1. hexagonal WC (space group P6̄m2), freestanding nanowire (growth direction [0001], diameter 0.43 nm), one 4-atom W₂C₂ unit per period, alternative magnetic configuration with atomic moments totaling 1.01 μB, the largest 0.9 μB: PBEsol on rescaled r2SCAN geometries (remark: not checked against measurements; partly reconstructed from the ideal cut; a lower magnetic state may have been missed; another spin state competes) ballistic conductance per unit cross-sectional area along the wire at room temperature 2.13 ×10¹⁵ S/m²